First-principles data

[r²SCAN+rVV10] a-SiO₂ slab with 4.1 surface OH per nm², (benzene)(1,3-cyclohexadiene)ruthenium adsorbed on a full inhibitor layer of acetic acid (bound by AcOH + OH* → C2H3O2* + H2O; 3.4 per nm²), less one molecule per cell,, A = 1.45 nm² per cell (remark: one patch of a glass that a learned potential made; the slab has a lower form): minimum H(molecule)–O(surface) distance = 2.40 Å, z(Ru, precursor) − z(top heavy atom, undisturbed layer) = 0.3 Å, q_Bader of the adsorbed molecule = 0.02 e